Crystal	Space group	Case	Method	Lattice thermal conductivity within one 100 nm grain (a) [W/(m K)]	Lattice thermal conductivity within one 100 nm grain (b) [W/(m K)]	Lattice thermal conductivity within one 100 nm grain (c) [W/(m K)]
tetragonal BaNi$_2$Sn$_2$O$_7$	I4/mmm	300 K	r2SCAN+U	5.4	5.4	2.9